{"compound": "chalcopyrite-type LiPN₂", "method": "HSE06, without spin-orbit coupling", "calculated band-gap energy (Eg) in the PV cell [eV]": 5.14}
{"compound": "orthorhombic RbGe₃As₃", "space_group": "Pnma", "method": "HSE06, with r2SCAN's spin-orbit correction", "calculated band-gap energy (Eg) in the PV cell [eV]": 1.22}